Computed values

Ba₂Sc₂O₅ (P4/mmm) was studied in DD-PBE0, where its calculated smallest direct gap equals 3.619 eV.
Pt3Se6S2 (P1) was studied in r²SCAN, where its density equals 8.391 g/cm³, its mean distance to the nearest neighbour equals 2.424 Å, its lattice constant a equals 6.028 Å, its lattice constant b equals 6.033 Å, its lattice constant c equals 6.112 Å and its mean distance from Se to its 3 nearest neighbours equals 2.504 Å.